LAK gives rhombohedral TaTiW₅Mo (R3m) an average DOS within approximately ±0.2 eV of the Fermi level of 0.597 states/eV per atom. PBE predicts that monoclinic Pd₂NiPtGe₄ (Pm) (-2.4% (001) biaxial strain, out-of-plane dimension fixed) has an average DOS within approximately ±0.2 eV of the Fermi level of 0.313 states/eV per atom. r2SCAN predicts that tetragonal ordered TiTa₀.₅Nb₀.₅Ru₂ (P4/mmm) (+2% strain along [110], no Poisson relaxation) (remark: doubtful) has an average DOS within approximately ±0.2 eV of the Fermi level of 0.791 states/eV per atom. PBEsol predicts that Ba2FeTaO6 (P4/mmm) (remark: not the ground state) has an average DOS within approximately ±0.2 eV of the Fermi level of 0.244 states/eV per atom, a DOS spin polarization near EF of -50.06 % and a max. atomic spin moment ms of 3.298 μ_B.